With PBEsol, we obtain for TaVNb2W2C6 (Amm2) a compression modulus of 347 GPa.
Calculations on Rh3PtGa2 (#164) with MN15-L yield a D(E) averaged from about 0.2 eV below to about 0.2 eV above EF of 0.524 states/eV per atom.